We ran RPBE//r²SCAN+rVV10 on the etch step (*Ge)GeH2Cl + H2O(g) → *GeH + GeH2Cl(OH)(g) (H2O breaking the last Ge-Ge back bond) on (111)-oriented germanium in which every top surface atom carries one H atom (cell area 1.25 nm²) (remark: not checked against measurements) and found that its adsorption energy E$_{ads}$ before reaction (negative = exothermic) is 0.00 eV, its E(separated products) − E(separated reactants) is 0.13 eV, its reaction energy from separated reactants to adsorbed products is 0.27 eV and its desorption energy of the gas-phase product is -0.14 eV.